[r²SCAN] amorphous In-Ga-Zn oxide (In:Ga:Zn = 1:1:2), O vacancy holding one H (charge 0; as H on metal; the missing O was bonded to 1 In, 1 Ga and 1 Zn; nearest metals In at 2.0 Å, Zn at 2.2 Å, Ga at 2.4 Å, Zn at 3.1 Å and Zn at 3.2 Å) (remark: not checked against measurements; a learned potential made the glass; it may ionize in a larger cell; this form is never the stable one in HSE06): overall ESR hyperfine broadening from In, Ga and H nuclei (standard deviation σ) = 218.0 mT, root-mean-square width of the entire electron spin resonance spectrum arising from indium, gallium and hydrogen hyperfine interactions (neglecting the nucleus that broadens it most) = 139.7 mT, unpaired-spin participation ratio relative to the cell size (about 160 atoms) = 0.033
[r²SCAN] In-Ga-O in the amorphous phase (In:Ga at. ratio 2:1), O vacancy (charge +1) (remark: not checked against measurements; a learned potential made the glass; such forms are almost never the stable ones; most sites may ionize in a larger cell; some sites aren't minima in HSE06; some sites ionize in HSE06): standard deviation σ of the entire electron paramagnetic resonance spectrum due to indium, gallium and hydrogen hyperfine splittings, mean of 17 sites = 200.2 mT, minimum standard deviation of the full EPR spectrum due to In, Ga and H hyperfine coupling among 17 sites = 66.2 mT, maximum standard deviation of the full EPR spectrum due to In, Ga and H hyperfine coupling among 17 sites = 429.1 mT, 1σ spread over 17 sites in the rms width of the full EPR spectrum due to In, Ga and H hyperfine splittings = 105.7 mT
[HSE06 on r2SCAN geometries] InGaZnO4 (amorphous, quench rate = 3 K/ps), O vacancy holding one H (charge 0; as H on metal; the missing O was bonded to 2 In and 1 Ga; nearest metals Ga at 1.7 Å, In at 2.0 Å, In at 2.4 Å, Ga at 3.3 Å and Zn at 3.4 Å) (remark: not checked against measurements; a learned potential made the glass; it may ionize in a larger cell; this form is never the stable one in HSE06): overall ESR hyperfine broadening from In, Ga and H nuclei (standard deviation σ) = 101.9 mT, root-mean-square width of the entire electron spin resonance spectrum arising from indium, gallium and hydrogen hyperfine interactions (neglecting the nucleus that broadens it most) = 57.1 mT, unpaired-spin participation ratio relative to the cell size (about 170 atoms) = 0.039
[HSE06 on r2SCAN geometries] Ga-Zn-O in the amorphous phase (Ga:Zn at. ratio 2:1), O vacancy holding one H (charge 0; as H on metal; the missing O was bonded to 3 Ga; nearest metals Ga at 1.7 Å, Ga at 2.0 Å, Ga at 2.0 Å, Zn at 3.5 Å and Ga at 3.5 Å) (remark: not checked against measurements; a learned potential made the glass; this form is never the stable one in HSE06): overall ESR hyperfine broadening from In, Ga and H nuclei (standard deviation σ) = 93.6 mT, root-mean-square width of the entire electron spin resonance spectrum arising from indium, gallium and hydrogen hyperfine interactions (neglecting the nucleus that broadens it most) = 32.1 mT, unpaired-spin participation ratio relative to the cell size (about 170 atoms) = 0.041
[r²SCAN] amorphous In-Ga-Zn oxide (In:Ga:Zn = 1:2:1), O vacancy holding one H (charge 0; as H on metal; the missing O was bonded to 2 Ga and 1 Zn; nearest metals Zn at 1.7 Å, Ga at 1.9 Å, Ga at 1.9 Å, Ga at 3.1 Å and Zn at 3.3 Å) (remark: not checked against measurements; a learned potential made the glass; it may ionize in a larger cell; this form is never the stable one in HSE06): overall ESR hyperfine broadening from In, Ga and H nuclei (standard deviation σ) = 90.6 mT, root-mean-square width of the entire electron spin resonance spectrum arising from indium, gallium and hydrogen hyperfine interactions (neglecting the nucleus that broadens it most) = 35.0 mT, unpaired-spin participation ratio relative to the cell size (about 170 atoms) = 0.045
[LAK on r2SCAN geometries] In-Ga-O in the amorphous phase (In:Ga at. ratio 1:1), O vacancy holding one H (charge 0; as H on metal; the missing O was bonded to 3 In and 1 Ga; nearest metals Ga at 2.1 Å, In at 2.5 Å, In at 2.7 Å, In at 3.2 Å and In at 3.2 Å) (remark: not checked against measurements; a learned potential made the glass; this form is never the stable one in HSE06): overall ESR hyperfine broadening from In, Ga and H nuclei (standard deviation σ) = 754.0 mT, root-mean-square width of the entire electron spin resonance spectrum arising from indium, gallium and hydrogen hyperfine interactions (neglecting the nucleus that broadens it most) = 10.3 mT, unpaired-spin participation ratio relative to the cell size (about 180 atoms) = 0.022
[HSE06 on r2SCAN geometries] Ga-Zn-O in the amorphous phase (Ga:Zn at. ratio 5:1), O vacancy holding one H (charge 0; as H on metal; the missing O was bonded to 2 Ga and 2 Zn; nearest metals Zn at 1.8 Å, Ga at 1.9 Å, Ga at 2.0 Å, Zn at 2.2 Å and Ga at 3.3 Å) (remark: not checked against measurements; a learned potential made the glass; it may ionize in a larger cell; this form is never the stable one in HSE06): overall ESR hyperfine broadening from In, Ga and H nuclei (standard deviation σ) = 160.1 mT, root-mean-square width of the entire electron spin resonance spectrum arising from indium, gallium and hydrogen hyperfine interactions (neglecting the nucleus that broadens it most) = 11.5 mT, unpaired-spin participation ratio relative to the cell size (about 170 atoms) = 0.022
[HSE06 on r2SCAN geometries] amorphous 1:3:2 indium-gallium-zinc oxide, O vacancy holding one H (charge 0; as H on metal; the missing O was bonded to 1 In and 2 Ga; nearest metals Ga at 1.8 Å, Ga at 2.0 Å, In at 2.4 Å, Zn at 3.3 Å and In at 3.6 Å) (remark: not checked against measurements; a learned potential made the glass; this form is never the stable one in HSE06): overall ESR hyperfine broadening from In, Ga and H nuclei (standard deviation σ) = 693.7 mT, root-mean-square width of the entire electron spin resonance spectrum arising from indium, gallium and hydrogen hyperfine interactions (neglecting the nucleus that broadens it most) = 11.7 mT, unpaired-spin participation ratio relative to the cell size (about 170 atoms) = 0.023